compound	symmetry	system	functional	remark	result
Ni2Si	Pnma	Ge_Si defect	optB86b-vdW on r2SCAN geometries	not checked against measurements	solution energy (against bulk Ge and bulk Si) 0.74 eV
a-GeS2	-	one H2O molecule, at the minimum-energy site of one simulation cell, centre 2.37 Å from the closest atom of the guest-free glass, closest contact O···Ge = 2.00 Å	rev-vdW-DF2 on r2SCAN+rVV10 geometries	not checked against measurements; a learned potential made the glass; bonds of the glass change	solution energy (from the free gas, negative if bound) -0.51 eV
Ta2C	P-3m1	B_i defect, lowest-energy site, B referenced to B2H6 with H2 as by-product	r2SCAN+rVV10 on rescaled r2SCAN geometries	not checked against measurements	solution energy (without zero-point energy) 0.33 eV; solution energy (with zero-point energy from r2SCAN) 0.02 eV
Ta2N	P-31m	Cd_Ta defect, Δμi ≤ 0 and vacancy E_f ≥ 0 as the only bounds on the rich limits, no limits from other compounds	RPBE on r2SCAN geometries	not checked against measurements	solution energy (Ta-rich, Cd from bulk Cd) 3.26 eV; solution energy (N-rich, Cd from bulk Cd) 2.08 eV
IrSi	Pnma	Co_Ir defect, Δμi ≤ 0 and vacancy E_f ≥ 0 as the only bounds on the rich limits, no limits from other compounds	PBEsol on r2SCAN geometries	not checked against measurements	solution energy (Ir-rich, Co from bulk Co) 0.32 eV; solution energy (Si-rich, Co from bulk Co) -1.13 eV
added Au atom in a-W64B20N16	-	inserted into the largest voids, then relaxed, average over sites	PBEsol on r2SCAN geometries	not checked against measurements; a learned potential made the glass; the glass settled further at some sites	solution energy (against bulk Au) 1.09 eV
V2N	P-31m	Bi_V defect, Δμi ≤ 0 and vacancy E_f ≥ 0 as the only bounds on the rich limits, no limits from other compounds	r2SCAN meta-GGA	not checked against measurements	solution energy (V-rich, Bi from bulk Bi) 6.85 eV; solution energy (N-rich, Bi from bulk Bi) 5.21 eV
added Sn atom in a-In2O3	-	charge +4, Fermi level at the gap centre, ⟨lowest-energy site⟩ averaged over the simulation cells	r2SCAN+rVV10 on r2SCAN geometries	not checked against measurements; a learned potential made the glass	solution energy (against bulk Sn) -4.53 eV; solution energy (against a free Sn atom) -7.92 eV